First-principles data

Ba2HIO [C2/m]
functional: PBEsol
transverse speed of sound in a polycrystal: 1.639 km/s
elastic Debye temperature: 180.6 K

Al6Cu3LiNi2Y6 [P-6]
functional: PET-OMat-S (machine-learned potential)
transverse speed of sound in a polycrystal: 2.565 km/s
elastic Debye temperature: 319.2 K

B8Co3Fe5 [Cm]
functional: PET-OMat-S (machine-learned potential)
transverse speed of sound in a polycrystal: 4.401 km/s
elastic Debye temperature: 733.9 K

CdHgMg2Se2Te2 [P1]
functional: r²SCAN
transverse speed of sound in a polycrystal: 1.690 km/s
elastic Debye temperature: 180.2 K

IrPdV14 [Pm-3m]
functional: PBEsol
transverse speed of sound in a polycrystal: 2.629 km/s
elastic Debye temperature: 375.8 K

AlLi2Pd6Pt3 [C2/m]
functional: r²SCAN
transverse speed of sound in a polycrystal: 2.103 km/s
elastic Debye temperature: 289.7 K

SSeZr2 [Pc]
functional: SevenNet-0+D3(BJ) (machine-learned potential)
transverse speed of sound in a polycrystal: 2.734 km/s
elastic Debye temperature: 345.0 K

B8CaMg [Pmn2_1]
functional: MACE-MPA-0 (machine-learned potential)
transverse speed of sound in a polycrystal: 5.951 km/s
elastic Debye temperature: 934.2 K